Simulation summary

HSE06 gives BaI$_2$O$_6$ (space group C2/c, monoclinic) a mean atomic volume of 19.1 Å³ per atom.
rMS-RPBEl gives Ba2AuGa3Ge4 (space group P-4m2) a N(E) within ~0.4 eV of E$_F$ of 0.340 states/eV per atom.
rev-vdW-DF2 predicts that Ge$_2$BiSb$_3$Te$_8$ (space group Pm, monoclinic) has a theoretical energy band gap of 0.27 eV.
r2SCAN predicts that P substituting for As (P$_\text{As}$) in La$_4$GeAs$_2$ (space group I-42d, tetragonal) (on 1 of 8 sublattice sites) has a cell parameter a of 9.276 Å, a c-axis length of 9.246 Å, an average of the 8 shortest interatomic distances from the doping site of 3.180 Å and a lattice volume change on a per-atom basis of -0.475 %.
PET-OMat-S (machine-learned potential) gives WRuNi2 (space group I-4m2) a bulk modulus K of 247 GPa.
HSE06 predicts that GaAlSiO$_5$ (space group Cmc2$_1$, orthorhombic) (remark: doubtful: it includes the strain energy of another functional's geometry) has a formation energy referenced to the Cmcm phases of Al$_2$SiO$_5$ and Ga$_2$SiO$_5$ of 4.510 meV/atom.
PET-MAD-S 1.6 (machine-learned potential) predicts that Ge substituting for P in Ag2CuPS4 (space group I-4) (1 in 4) has a ΔE$_{sub}$ of -0.20 eV.
SevenNet-l3i5 (machine-learned potential) gives Ir substituting for Au (Ir$_\text{Au}$) in β-AuTi$_3$ (on 1 of 8 sublattice sites) a ΔE$_{sub}$ of -0.93 eV.
v2-sregTM gives In$_3$Zr (space group I4/mmm, tetragonal) a N(E) within ~0.4 eV of E$_F$ of 0.385 states/eV per atom.
r²SCAN+rVV10 predicts that CoTeI (space group P2$_1$/m, monoclinic) has an E$_{form}$ of -0.29 eV atom⁻¹.
r2SCAN gives Ni$_3$CoB$_2$ (space group Fmm2, orthorhombic) an E$_{form}$ of -0.25 eV atom⁻¹.
MS-B86bl gives the neutral Nb vacancy (V$_\text{Nb}$) (site 1 of 2) in Nb$_2$HfSnS$_8$ (space group P2/m, monoclinic) (24-atom supercell, referenced to the pure elements) (remark: doubtful: it includes the strain energy of another functional's geometry) a defect formation energy of 4.22 eV.